Ti3MoC3N (space group R3m) / PBEsol / volume 10 Å³ per atom
Na2LiAs (space group P63/mmc) / PBEsol / lowest optical phonon at the zone centre (negative if imaginary) 70.81 cm⁻¹ / mean lattice thermal conductivity at 300 K 2.304 W/(m K) / lattice thermal conductivity across the c axis at 300 K 2.425 W/(m K) / lattice thermal conductivity along the c axis at 300 K 2.064 W/(m K) / mean lattice thermal conductivity at 300 K with a single isotope of each element 2.314 W/(m K)